First-principles data

compound; space group; theory; remark; K_0 [GPa]
Al2SeSCl2; P-1; rVV10; -; 20
ScWO4; Cmmm; MACE-MPA-0 (machine-learned potential); doubtful: it relaxed to a cell whose proportions differ from the given one's by over 8%; 185
Ti5Co; Cmmm; MACE-MPA-0 (machine-learned potential); -; 123
ReMoB2; Amm2; PET-OMat-S (machine-learned potential); -; 319
Sr6In2GaSi3; C2; MACE-MPA-0 (machine-learned potential); -; 35
LuNbSe4; C2/c; SevenNet-l3i5 (machine-learned potential); -; 58
NbVAg8; Cmmm; GGA-PBEsol; -; 137
TaNb2Rh3; P4/mmm; GGA-PBEsol; -; 248
ordered Cs0.5Rb0.5HI2; I422; PET-MAD-S 1.6 (machine-learned potential); -; 9
In4AlSb5; R3m; PET-OMat-S (machine-learned potential); -; 41
Hf2CuIn; P4/mmm; HISS; -; 119
Lu2NiZn; Fm-3m; PET-OMat-S (machine-learned potential); -; 83